First-principles data

Formula & Method & Remark & Result \\
\hline
diamond(110)–Be$_{5}$Au interface & r2SCAN with HSE06 band edges & this method failed its lab check & electron barrier height 4.49 eV; hole barrier height 0.81 eV \\
F-43m AlP(110) on Pm-3m LaAlO3(110) & r2SCAN+rVV10 & - & work of separation (WoS) 2.09 J/m2; shortest nearest-neighbour distance across the interface 1.82 Å; interface dipole potential step ΔV 2.00 eV \\
junction between KTaO$_{3}$ and PbTi$_{0.5}$Ge$_{0.5}$O$_{3}$ on a (001) PbTi$_{0.5}$Ge$_{0.5}$O$_{3}$ substrate & a dielectric-dependent hybrid+SOC & - & valence band step from PbTi$_{0.5}$Ge$_{0.5}$O$_{3}$ to KTaO$_{3}$ -1.169 eV; calculated energy gap of KTaO$_{3}$ 3.866 eV; calculated energy gap of PbTi$_{0.5}$Ge$_{0.5}$O$_{3}$ 3.337 eV \\
film of crystalline Zr$_{3}$MoC$_{4}$ on amorphous ZrO$_{2}$, with 7 O/nm² at the interface & DFT (r2SCAN) & a learned potential made the glass; this method failed its lab check & effective workfunction Φ$_{eff}$ 3.613 eV \\
tetragonal Pd$_{4}$Se(100) on top of cubic YH$_{2}$(110) & r2SCAN+rVV10 & - & work of separation (WoS) 3.23 J/m2; shortest nearest-neighbour distance across the interface 1.66 Å; work function of Pd$_{4}$Se minus that of YH$_{2}$ 3.12 eV \\
P63/mmc AuSn(0001) on Pnma GdScO3(110) & r2SCAN+rVV10 & this method failed a lab check: work of separation & work of separation (WoS) 0.93 J/m2 \\
junction between Y$_{0.5}$Bi$_{0.5}$LuO$_{3}$ and SrZrO$_{3}$ on a (001) Y$_{0.5}$Bi$_{0.5}$LuO$_{3}$ substrate & a dielectric-dependent hybrid+SOC & - & valence band step from SrZrO$_{3}$ to Y$_{0.5}$Bi$_{0.5}$LuO$_{3}$ 1.359 eV; calculated energy gap of Y$_{0.5}$Bi$_{0.5}$LuO$_{3}$ 4.124 eV; calculated energy gap of SrZrO$_{3}$ 5.924 eV \\
tetragonal RuO$_{2}$(100) deposited on cubic LaAlO$_{3}$(110) & r2SCAN+rVV10 with HSE06 band edges & this method failed a lab check: a barrier's change between two metals on one substrate & electron barrier height 2.42 eV; hole barrier height 2.45 eV \\
tetragonal CuAlSe$_{2}$(101) on top of tetragonal ZnSiAs$_{2}$(101), fit 2 & r2SCAN+rVV10 & - & interfacial separation energy per unit area 0.79 J/m2; smallest atom-to-atom distance between the two slabs 2.40 Å; interfacial dipole shift -0.18 eV \\
amorphous SiO2/largely crystalline HfO2 with an oxide layer of Sr, at 3.6×10¹⁴ cations/cm² & r2SCAN with HSE06's opening & a learned potential made the glass; this method failed its lab check & calculated slab energy gap (E$_{c}$ − E$_{v}$) 4.962 eV \\
C2/m Pt3Si(11-1) on P6/mmm LaGa2(0001) & r2SCAN+rVV10 & - & work of separation (WoS) 3.61 J/m2; shortest nearest-neighbour distance across the interface 2.69 Å; work function of Pt$_{3}$Si minus that of LaGa$_{2}$ 1.88 eV \\
cubic CrN(100) on top of tetragonal MgF$_{2}$(101) & r2SCAN+rVV10 & - & work of separation (WoS) 1.02 J/m2; shortest nearest-neighbour distance across the interface 2.05 Å; interface dipole potential step ΔV 0.05 eV \\
Pmmn Cu3Sn(100) on Cmc21 Zn2PN3(100) & r2SCAN+rVV10 & - & shortest nearest-neighbour distance across the interface 2.04 Å; interface dipole potential step ΔV 0.72 eV \\
tetragonal ThOSe(001)/tetragonal AuBr(001) & r2SCAN+rVV10 with HSE06 band edges & - & valence band step from AuBr to ThOSe 0.39 eV; conduction band step from AuBr to ThOSe -0.80 eV \\
amorphous Hf$_{0.6}$Y$_{0.4}$O$_{1.54}$N$_{0.17}$/SiGe & DFT (r2SCAN) & a learned potential made the glass; this method failed its lab check & density ρ of the insulating film 7.365 g/cm^3; high-frequency dielectric constant of the insulator 4.156 \\
Ru(0001)/β-gallia-type Ga$_{2}$O$_{3}$(010) interface & r2SCAN+rVV10 with HSE06 band edges & the interface didn't stay intact & electron barrier height 1.12 eV \\